Simulation summary

tetragonal ZrRa₂O₄ (I4/mmm)
functional: HSE06
calculated band gap: 4.53 eV

tetragonal MoTiSb₃ (P-4c2), gap: HSE06
functional: an index that was given by hand
remark: with an index that was given by hand
mask's difference in best focus between two pitches: 7.9 nm
thickness for an optical density of 3 at 193 nm: 39 nm
contrast of the mask's dense lines: 92.8 %
film's refractive index n at 193 nm: 1.80
film's extinction coefficient k at 193 nm: 2.70

tetragonal Au₂MgSiTe₄ (I-42m)
functional: r2SCAN+rVV10
energy of formation: -0.21 eV/atom

monoclinic Ga₂Cd₃Si₂As₂P₂S₄ (Pc)
functional: r2SCAN
energy of formation: -0.56 eV/atom